Calculations on a (001)-oriented surface of triclinic (C3AsN3F8)3(C3AsN3IF7) [P1, triclinic] with r2SCAN+rVV10 yield a surface energy per unit area of 0.07 J m⁻².
With r2SCAN+rVV10, we obtain for orthorhombic Ba2Ga(112) surface [Pnma, orthorhombic] a surface energy per unit area of 0.56 J m⁻².
Calculations on trigonal CsLuAu2Sb2(0001) surface [P-3m1, trigonal] (different surface termination) with r2SCAN yield a surface energy per unit area of 0.53 J m⁻².
Calculations on tetragonal thallium metaborate(210) surface [P41, tetragonal] with r2SCAN+rVV10 (remark: perhaps lowered by a distortion) yield a surface energy per unit area of 0.39 J m⁻².